Simulation summary

| formula | symmetry | case | theory | remark | result | measured |
|---|---|---|---|---|---|---|
| orthorhombic O5 Ta2 | #65 | (110)-oriented surface, 11.1-Å-thick slab | HSE06@PBE | - | EA 3.49 eV | O5 Ta2 (phase not stated): electron affinity = 3.2 eV |
| epsilon-Ti2N | - | (001)-oriented surface, 9.1-Å-thick slab | DFT-r2SCAN | - | N(E) within ~0.2 eV of EF 0.826 states/eV per atom | - |
| orthorhombic Ag1 Cu2 Sn1 | #59 | - | PET-MAD-S 1.6 (machine-learned potential) | - | modulus of rigidity (Hill average) 28.00 GPa; Young's modulus E in the Hill approximation 76.82 GPa; Poisson's ratio (Voigt–Reuss–Hill average) 0.372; polycrystalline longitudinal elastic wave velocity vl 3.829 km/s; aggregate shear-wave velocity VS 1.730 km/s; Debye temperature from elastic wave velocities 232.0 K | - |
| rhombohedral C1 Ge2 Si1 | #160 | (11-20)-oriented surface, 7.1-Å-thick slab | PET-OMAD-S (machine-learned potential) | - | surface formation energy 1.01 J/m² | - |
| Sc1 Si4 V1 | - | (110)-oriented film, thickness t ≈ 8 Å (ordered-cell indices) | DFT-PBEsol | - | cell length a 4.763 angstrom; unit-cell edge length b 8.563 angstrom; mean nearest-neighbour (NN) spacing 2.471 angstrom; geometric thickness (center to center of the outermost atoms) 7.036 angstrom | - |
| alpha-CsCl | #221 | (110)-oriented surface, 11.5-Å-thick slab | HSE06@PBE | - | calculated min. direct gap 5.644 eV | bulk CsCl (Pm-3m): band gap = 8.3 eV |
| monoclinic Br3 N3 Pd1 Ta2 | #8 | - | PBE+D3(BJ) | - | calculated band gap 0.57 eV | - |
| rock-salt BaS | #225 | (110)-oriented surface, 15.7-Å-thick slab | DFT-HSE06 | - | EA 1.83 eV | BaS (cubic, Fm-3m): electron affinity = 0.84 eV (800 K) |
| monoclinic Ga2 Sc1 Si2 Ta1 | #5 | (100)-oriented surface, 6.7-Å-thick slab | DFT-PBE | doubtful: the cell's symmetry or starting geometry may have kept it from a lower structure | N(E) within ~0.2 eV of EF 0.668 states/eV per atom | - |
| NbPS | Immm | neutral P interstitial, 30-atom cell, from the pure elements | PET-MAD-S 1.6 (machine-learned potential) | - | formation energy 4.28 eV | - |
| rhombohedral ordered Na0.5Li0.5Ta0.5Nb0.5O3 | #146 | - | WC | doubtful: it includes the strain energy of another functional's geometry | formation energy from the elements -2.71 eV/atom | - |
| tetragonal Cu4 S4 Ti1 | #121 | (001)-oriented surface, 15.7-Å-thick slab | DFT-PBEsol | - | ionisation energy 5.63 eV | - |